The neutral O interstitial in ordered Na0.5Li1.5S in Fd-3m (periodic cell with 24 atoms) was studied in DFT (PBEsol), where its M_tot per cell equals 2 Bohr magnetons and its max. atomic spin moment ms equals 0.259 Bohr magnetons.
Within DFT (PBEsol), HfSn2 in P6222 is found to have a D(E) averaged from about 0.2 eV below to about 0.2 eV above EF of 0.414 states/eV per atom.
Within DFT (PBE), a (010)-oriented film of NbMo (slab thickness ca. 9 Å, Miller indices {110} in the underlying cubic lattice, Ta substitution at the outermost Mo positions) is found to have a calculated band-gap energy of 0.0 eV.
ordered Al0.75Ga0.25Sb in P-43m was studied in DFT (PBE), where its ρ_calc equals 4.384 g/cm^3, its mean NN distance equals 2.697 Å, its a-axis lattice constant equals 6.228 Å, its mean nearest-neighbour (NN) distance of aluminum for a coordination number of 4 equals 2.697 Å and its mean nearest-neighbour (NN) distance of gallium for a coordination number of 4 equals 2.697 Å.
Within DFT (PBE), Cu3Ni in Pm-3m (remark: doubtful) is found to have a D(E) averaged from about 0.4 eV below to about 0.4 eV above EF of 0.579 states/eV per atom.
The (11-20) surface of HfNbC2 in R-3m (8.0 Å film) was studied in DFT (PBE), where its D(E) averaged from about 0.2 eV below to about 0.2 eV above EF equals 0.286 states/eV per atom.
The (010) surface of beta-Ga2Se3 in Cc (5.8 Å film) was studied in HSE06@PBE, where its calculated band-gap energy equals 2.3 eV. Experimentally, bulk Ga2Se3 (β, Cc) has a band gap of 1.98 eV (300 K, electrical).
the (100) wurtzite-derived MgGeN2 surface (8.2 Å thin film) was studied in AM05, where its VBM depth below vacuum equals 4.6 eV.